Calculated properties

r2SCAN run on MgZr3 [#187] finished: basal-plane resistivity scaling figure of merit (ρ0λ) = 13.78 10⁻¹⁶ Ω m², ρλ along the c-axis = 24.85 10⁻¹⁶ Ω m²
LDA run on Na4GaI5 [#87] (remark: doubtful: it includes the strain energy of another functional's geometry) finished: formation enthalpy = -1.3 eV/atom
r2SCAN run on NbGe2 [#139] finished: intrinsic resistivity at 300 K = 12 uOhm cm; vs measured: NbGe2 (hexagonal, P6222): resistivity = 67 μΩ cm
HSE06 run on Cs4TlI4Cl [I4], +1.6% uniaxial strain along [100], other dimensions held finished: theoretical minimum direct energy gap = 4.713 eV, strain-induced change in total energy = 0.829 meV/atom, axial stress under uniaxial loading (tensile positive) = 0.293 GPa
HISS run on L12 AuPd3 finished: V/N = 16 Å^3/atom
vdW-DF3-opt2 run on Ta6C5 [#12] finished: formation enthalpy = -0.7 eV/atom
r²SCAN+D4+SOC run on In5As4Sb [#160], under 1.5 GPa pressure finished: V/N = 29 Å^3/atom
MACE-MPA-0 (machine-learned potential) run on MnFeAl2 [#123], (100)-plane biaxial strain: +2%, cell clamped out of plane (remark: without LO-TO splitting) finished: ω_max(Γ) = 293 cm-1
r2SCAN run on In2GaN3 [#156] finished: ρ_calc = 6.663 g/cm3, average nearest-neighbor distance = 2.047 Å, unit-cell edge length a = 3.415 Å, c-axis lattice parameter = 16.84 Å, ⟨d⟩ from the N site to its 4 NNs = 2.098 Å
LDA run on TaAl [#129], constrained to the WAl lattice finished: near-Fermi-level density of states (DOS, window half-width ≈ 0.2 eV) = 0.747 states/eV per atom, average electron speed at the Fermi level = 4.492 10⁵ m/s
HSE06 run on Lu2O2Te [#164] finished: unit-cell edge length a = 3.824 Å, c-axis lattice parameter = 7.086 Å, ρ_calc = 9.428 g/cm3, average nearest-neighbor distance = 2.394 Å, shortest center-to-vertex distance in the Lu coordination polyhedron = 2.218 Å, d_max from Lu to its first coordination shell = 2.271 Å
PBEsol run on Ca3Zn3S5Se [#156] finished: hole conductivity effective mass (directional harmonic mean) = 0.416 m0